Computed values

We ran PBEsol ΔSCF on r²SCAN+rVV10 geometries on a surface Al atom (bonded to 6 Ni and 4 Al, and to C of the adsorbate; level with the adsorbate-free surface's top heavy atom) beside intact adsorbed CH3 on clean (110)-oriented NiAl surface (at a coverage of 1.08/nm²) (remark: its lab check passed, but had no case like this; its calibration, in a metal, may not carry over) and found that its Al 2p3/2 binding energy (referenced to the Fermi level, calibrated to one measured line) is 72.67 eV.
We ran PBEsol ΔSCF on r²SCAN+rVV10 geometries on a surface Al atom (bonded to 6 Ru and 4 Al, and to Cl and Nb of the adsorbate; level with the adsorbate-free surface's top heavy atom) beside reacted NbCl5 (split into Cl3Nb (on Al and Ru) and 2 × Cl (on Al and Ru)) on bare RuAl(110) (coverage 1.00 per nm²) (remark: its lab check passed, but had no case like this; its calibration, in a metal, may not carry over; other products may be lower) and found that its Al 2p3/2 binding energy (referenced to the Fermi level, calibrated to one measured line) is 72.47 eV.